formula & space group & system & theory & remark & result \\
\hline
Cl6 Mn1 Ti1 & R-3 & - & SCAN & - & magnetic moment 0.62 μB per atom \\
Ba4 O12 Ti1 Zr3 & P4/mmm & P = 6 GPa & HSE03 & - & calculated smallest direct gap 3.192 eV \\
Bi1 Sc5 Se6 Te3 & P3m1 & - & r2SCAN meta-GGA & - & calculated smallest direct gap 1.342 eV \\
Mo2In2C & P63/mmc & - & WC & - & calculated VBM–CBM gap 0.00 eV \\
Ag1 Li5 Se4 & C2/m & - & HSE06 hybrid DFT & doubtful & calculated VBM–CBM gap 0.21 eV \\
Rb4TlH5 & R-3m & - & HSEsol & - & calculated VBM–CBM gap 1.06 eV \\
Se1 Sn1 Te1 & P3m1 & at the lattice parameters of PtSeTe & rev-vdW-DF2 & - & average DOS within approximately ±0.2 eV of the Fermi level 0.397 states/eV per atom; average Fermi velocity 9.625 10⁵ m/s \\
NbSn2Se3S3 & R3 & - & rev-vdW-DF2 & - & volume per atom 24.5 A^3/atom \\
Bi1 Ge1 Li1 Se3 & P3m1 & - & rev-vdW-DF2 & - & calculated smallest direct gap 0.906 eV \\
LaFe2Sn & P63/mmc & - & MACE-MPA-0 (machine-learned potential) & - & lowest ω_opt(Γ) (< 0 if imaginary) 46.74 cm⁻¹ \\
Mn4Se2STe & I-42m & - & DFT (PBEsol) & not the ground state & volume per atom 24.7 A^3/atom \\
LaPtAl & C2/m & on the lattice of LaNiAl & r2SCAN meta-GGA & - & average distance from each atom to its closest neighbor 2.581 Å; ⟨dNN⟩ (Pt site, 7-fold coordination) 2.683 Å \\